DFT results

compound; symmetry; case; theory; WF [eV]; measured
NiPdSi4(11-20) slab; R-3m; 5.9 Å thick layer; rev-vdW-DF2; 5.06; -
NiAgCaP2(100) slab; I-4m2; 8.1 Å thick layer; PBE; 3.21; -
Ni2SiGe(010) slab; Pmc21; 11.3 Å thick layer; PBEsol; 4.43; -
VMoC; I-4m2; (100) surface, 8.3 Å film; r2SCAN; 4.30; -
TaTiS2Te2; C2/m; two-dimensional (2D) nanosheet, 1 layer thick; LDA; 4.88; -
Al5Cu(100) slab; Cmmm; 5.9 Å thick layer; PBEsol; 4.53; -
Al2Ti(010) slab; Cmmm; 12.0 Å thick layer; LDA; 4.48; -
MoWSi4(100) slab; Cmmm; 11.4 Å thick layer; PBE; 4.23; -
CuIr2(101) slab; I4/mcm; 8.8 Å thick layer; PBEsol; 5.17; -
L21 InCo2Fe(110) slab; -; 4.2 Å thick layer; PBEsol; 4.63; -
Zr2CSn MAX phase; P63/mmc; (11-20) surface, 6.7 Å film; r2SCAN; 3.23; -
hafnium nitride(10-10) slab; P63/mmc; 8.1 Å thick layer; PBEsol; 3.81; HfN (Fm-3m): work function = 3.7 eV
fcc technetium(001) slab; -; 3.9 Å thick layer; PBE; 4.17; Tc (P63/mmc): work function = 4.58 eV (polycrystal)
SnGe; R-3m; (0001) surface, 21.2 Å film, hydrogen-capped; PBE; 4.54; -
MoW2(110) slab; Cmme; 3.8 Å thick layer; PBEsol; 4.36; -
AlAg(11-20) slab; P-6m2; 5.8 Å thick layer; WC; 3.94; -